Calculated properties

GLLB-SC run on orthorhombic SnGeSi₄ [C222₁, No. 20] finished: electron band mass = 0.28 m_0
DFT (PBEsol) run on CaY2Te3Se [Pm] finished: electron band mass = 0.34 m_0
r2SCAN meta-GGA run on monoclinic GaB₃N₃As [Cm, No. 8], two-dimensional crystal, 1 layer finished: electron band mass = 0.67 m_0
r2SCAN+D3(BJ) run on monoclinic WMo₂S₃Se₃ [Cm, No. 8], two-dimensional crystal, 2 layers finished: electron band mass = 0.46 m_0
DFT-LDA run on trigonal Ba₃SrTaNbO₉ [P3m1, No. 156] (remark: doubtful) finished: electron band mass = 0.86 m_0
DFT-LDA run on monoclinic Ag₁₀SbPS₈ [Cm, No. 8] finished: electron band mass = 0.21 m_0
DFT (PBE) run on rhombohedral ordered Ge₁.₅Si₁.₅N₄ [R-3m, No. 166] finished: electron band mass = 0.33 m_0
r2SCAN meta-GGA run on monoclinic Sn₂Ge₆TeSSe₆ [Cm, No. 8] finished: electron band mass = 0.27 m_0
DFT-LDA run on rhombohedral ScSbSe₂Te [R3m, No. 160] finished: electron band mass = 0.49 m_0
DFT-LDA run on orthorhombic Sb₂Se₃ [Pnma, No. 62], two-dimensional crystal, 2 layers (remark: doubtful) finished: electron band mass = 0.19 m_0
GFN1-xTB (tight binding) run on orthorhombic SiC [Imm2, No. 44] finished: electron band mass = 0.52 m_0; vs experiment: SiC (α, wurtzite, P63mc): electron mass = 0.6 m_e
PBE+D3(BJ) run on ordered Bi₂Te₁.₅S₁.₅, two-dimensional crystal finished: electron band mass = 0.13 m_0
rev-vdW-DF2 run on monoclinic Hf₃S₄Se₂ [C2/m, No. 12], two-dimensional crystal, 1 layer (remark: doubtful) finished: electron band mass = 0.40 m_0
DFT (PBE) run on Na3AgO2 [R-3c] (remark: doubtful) finished: electron band mass = 0.68 m_0
DFT (PBE) run on rhombohedral BaPbSSe [R3m, No. 160] finished: electron band mass = 0.26 m_0
PBE+D3 run on monoclinic Sn₂ZnO₃ [P2₁/m, No. 11] finished: electron band mass = 0.34 m_0
DFT-LDA run on CsKNaAlH6 [F-43m] finished: electron band mass = 0.62 m_0
DFT (PBE) run on monoclinic InAl₄GaN₆ [Pm, No. 6] finished: electron band mass = 0.23 m_0
PBE+D3(BJ) run on WMo2Se6 [Cm] (remark: doubtful) finished: electron band mass = 0.54 m_0
rev-vdW-DF2 run on hexagonal BN [P-6m2, No. 187], two-dimensional crystal, 1 layer (remark: doubtful) finished: electron band mass = 0.96 m_0
DFT-LDA run on 1T-HfS₂, two-dimensional crystal, 2 layers finished: electron band mass = 0.42 m_0
DFT-LDA run on trigonal MgSn₂Br₆ [P-31m, No. 162] finished: electron band mass = 0.34 m_0
r2SCAN meta-GGA run on In2AlAs2Sb [Imm2] finished: electron band mass = 0.04 m_0
DFT (PBE) run on orthorhombic LaLuAl₂O₆ [Imm2, No. 44] finished: electron band mass = 0.88 m_0